At the CHGNet 0.3.0 (machine-learned potential) level, spinel ZnCr₂S₄ (Fd-3m) (-2.4% biaxial strain in the (001) plane) shows an energy relative to the unstrained cell of 7.585 meV/atom and a mean in-plane stress, positive in tension of -2.578 GPa.